Within GGA-PBEsol, a pseudomorphic Re overlayer on Mg(0001) (remark: the same calculation in r2SCAN+rVV10 missed its lab check on wetting) is found to have a ΔE_f (ML 1) per atom vs. unstrained bulk metal, negative for wetting of 3.33 eV, a formation energy per atom of monolayer 2 relative to the unstrained bulk metal of -0.38 eV, a formation energy per atom of monolayer 3 relative to the unstrained bulk metal of 1.01 eV, a change in surface free energy from the first ML at 0 K, with the metal chemical potential set to the bulk metal of 6.10 J/m^2, a binding energy per atom of the first monolayer relative to free atoms (positive = bound) of 5.46 eV and a ΔE_bury per atom (first ML beneath one substrate layer) of -1.29 eV.
Within r2SCAN+rVV10, a free-standing (011) slab of polar orthorhombic (Pca21) HfO2 with 8 cation layers (polar axis c, with 5 H2O taken up on each face per 37 Å² cell) (remark: not checked against measurements) is found to have a mean bond length of oxygen with 3 cation neighbours on the negatively polarised face of 2.06 angstrom, a mean Bader charge on O atoms coordinated to 3 cations on the negatively poled surface of -1.28 e, a mean bond distance to the cation for 1-coordinate OH on the negatively polarised face of 2.06 angstrom, an average Bader charge q_B of OH attached to 1 cation on the negatively polarised face of -0.66 e, a mean metal–OH distance for OH bonded to 2 metal atoms at the negative polar face of 2.15 angstrom and a mean q_Bader of OH bound to 2 cations (P− surface) of -0.70 e.
Within ωB97M-V//PBE0-D3(BJ), gaseous AlEt is found to have a ground-state 2S+1 of 1.
Within r2SCAN+rVV10, the reaction [C2H3O2]* + MoCl5 → Cl* + [C2H3O2]MoCl4* at a full inhibitor layer of acetic acid (bound by AcOH + OH* → C2H3O2* + H2O; 5.7 per nm²) on Co native oxide surface model: wurtzite CoO(0001), 5.7 OH/nm², all bridging (1.40 nm² cell) (remark: not checked against measurements; from a constrained structure, not a true saddle; its electronic state is in doubt; the adsorbed precursor is ionized, so this holds only at about one per cell) is found to have an activation energy from the adsorbed state of 0.31 eV.